Calculated properties

We ran r2SCAN+rVV10 on a film of ZrSiO₄(110) on RuO₂(100) (remark: this method missed its lab check) and found that its film's static dielectric constant along the surface normal is 12.5.
When interstitial F at the In₀.₅Ga₀.₅As/InP(001) interface (at a coverage of 0.72 × 10¹⁴ atoms cm⁻²) is calculated with r2SCAN, the E_seg (relative to bulk InP) is -0.16 eV and the E_seg (relative to bulk In₀.₅Ga₀.₅As) is -0.25 eV.
We ran r2SCAN+rVV10 on the single-layer SnO/Nb(100) interface (remark: the sheet didn't stay whole) and found that its Wad (unrelaxed) is 1.938 J/m², its interlayer distance is 2.59 Å, its contact work function is 3.639 eV and its change in vacuum level upon adsorption of the 2D material is 0.531 eV.
When Pd(111) on Al-terminated γ-LiAlO2-structured LiAlO₂(101) is calculated with r2SCAN+rVV10 (remark: this method failed a lab check: a work of adhesion's change between two substrates), the ideal work of separation is 1.38 J/m², the min(W_sep, 2γ_metal) is 1.38 J/m² and the contact angle θ is 106 degrees.